Ge4STe3 (Cm), P substituting for Te (site 1 of 4), 1 in 12 by DFT-LDA -> substitutional energy 0.7 eV
W2IrCo (P4/mmm), Ni substituting for Co, 1 in 8 by BEEF-vdW (remark: doubtful: it includes the strain energy of another functional's geometry) -> substitutional energy -0.1 eV
monoclinic La$_4$PtSeS$_2$ (P2/m), point defect I$_{Se}$, sublattice concentration 1/4 by mBEEF (remark: doubtful: it includes the strain energy of another functional's geometry) -> substitutional energy 2.1 eV
TaNbW6 (P4/mmm), Mo substituting for Ta, 1 in 4 by r²SCAN+SOC -> substitutional energy 0.2 eV
α-rhombohedral B, point defect Fe$_{B}$ (6-fold site), sublattice concentration 1/48 by rSCAN (remark: doubtful: it includes the strain energy of another functional's geometry) -> substitutional energy 3.8 eV
tetragonal Mo$_2$IrCo (P4/mmm), point defect Ni$_{Co}$, sublattice concentration 1/8 by r2SCAN meta-GGA -> substitutional energy -0.3 eV
cubic Sr$_3$Ta$_4$O$_{12}$ (Im$\bar{3}$), point defect Ca$_{Sr}$, sublattice concentration 1/6 by vdW-DF2 (remark: doubtful: it includes the strain energy of another functional's geometry) -> substitutional energy 0.3 eV
Mg2Pt3Al (Cmmm), Cu substituting for Mg (site 3 of 3), 1 in 12 by DFT (PBEsol) -> substitutional energy 1.0 eV
orthorhombic Cu$_3$BiSe$_4$ (Pmn2$_1$), point defect Cd$_{Cu}$ (site 1 of 2), sublattice concentration 1/12 by SOGGA (remark: doubtful: it includes the strain energy of another functional's geometry) -> substitutional energy -0.5 eV
tetragonal SrCa$_5$Mg$_4$ (P4/mmm), point defect Hf$_{Ca}$ (site 2 of 3), sublattice concentration 1/20 by r2SCAN meta-GGA -> substitutional energy 1.9 eV
orthorhombic Y$_4$AlS$_3$ (Cmmm), point defect Cd$_{Al}$, sublattice concentration 1/4 by HSE06 hybrid DFT -> substitutional energy 0.5 eV
monoclinic Ta$_2$NbW$_3$C$_6$ (Cm), point defect Mo$_{W}$ (site 2 of 3), sublattice concentration 1/6 by PET-OMAD-S (machine-learned potential) -> substitutional energy 0.0 eV
Sc2Ag3Ga2 (C2/m), Hg substituting for Ga, 1 in 8 by r²SCAN+SOC (remark: doubtful: it includes the strain energy of another functional's geometry) -> substitutional energy 0.6 eV
Sn2OF5 (C2/m), P substituting for O, 1 in 4 by r²SCAN+rVV10 (remark: doubtful: it includes the strain energy of another functional's geometry) -> substitutional energy 5.6 eV
cubic IrAs$_3$ (Im$\bar{3}$), point defect Pb$_{As}$, sublattice concentration 1/24 by PET-OMAD-S (machine-learned potential) -> substitutional energy 1.6 eV
X2-Y2SiO5 (C2/c), Pb substituting for Y (6-fold site), 1 in 8 by MACE-MPA-0 (machine-learned potential) -> substitutional energy 7.0 eV
ZrSnS3Se (P3m1), Sb substituting for Sn (site 1 of 2), 1 in 6 by rev-vdW-DF2 -> substitutional energy 0.9 eV
C15 NbCo$_2$ (Fd$\bar{3}$m), point defect Bi$_{Co}$, sublattice concentration 1/16 by HSE06 hybrid DFT -> substitutional energy 0.3 eV
rhombohedral In$_2$S$_3$ (R$\bar{3}$c), point defect Ag$_{In}$, sublattice concentration 1/16 by SevenNet-0 (machine-learned potential) -> substitutional energy 1.8 eV
perovskite YGaO3 (Pnma), Zn substituting for Ga, 1 in 8 by MACE-MPA-0+D3(BJ) (machine-learned potential) -> substitutional energy 2.3 eV
YScIn6 (P4/mmm), Pb substituting for In (next to 8 In and 4 Y), 1 in 24 by r²SCAN+rVV10 -> substitutional energy 0.3 eV
BaMgAg2In (I-4m2), Cs substituting for Ba, 1 in 5 by DFT (PBEsol) -> substitutional energy 1.7 eV
zinc-blende ZnS (F-43m), Pb substituting for Zn, 1 in 16 by WC (remark: doubtful: it includes the strain energy of another functional's geometry) -> substitutional energy 2.0 eV
trigonal CdHg$_2$Zn$_3$S$_6$ (P3m1), point defect Bi$_{Zn}$ (site 1 of 3), sublattice concentration 1/12 by SevenNet-0 (machine-learned potential) -> substitutional energy 1.4 eV